Simulation summary

crystal & space group & method & result \\
\hline
Cs$_{2}$CrVBr$_{6}$ & C2/m & HSE06 & max abs(m) in Cr atomic spheres 3.54 μB; max abs(m) in V atomic spheres 2.56 μB \\
AlTi2O4 & I-4 & r2SCAN+U & shortest Al–O bond length 1.77 Å; shortest Ti–O bond length 2.06 Å \\
NaScPuBr6 & P-31c & r2SCAN+rVV10 & Sc spin moment magnitude (with SOC) 0.29 μB; Pu spin moment magnitude (with SOC) 5.08 μB; total spin moment M$_{spin}$ with spin–orbit coupling (SOC) 5.86 μB per formula unit \\
yavapaiite-type BaGe(PO$_{4}$)$_{2}$ & - & r2SCAN & second-order elastic constant C$_{46}$ -2.9 GPa \\